First-principles data

Mo(110) with 8.0×10¹⁴ F/cm² on its terrace, etch step *MoOF + *F → MoOF2(g) (the Mo is an adatom, and takes F from the terrace), 1.12 nm² cell
functional: r²SCAN+rVV10
remark: other bonds change too
Mo-F distance at the transition state (a bond that the reaction forms): 2.50 Å
Mo-F distance at the transition state (a bond that the reaction breaks, shorter of two): 2.75 Å
Mo-F distance at the transition state (a bond that the reaction breaks, longer of two): 3.47 Å
lower bound on the transition state's imaginary frequency: 222 cm-1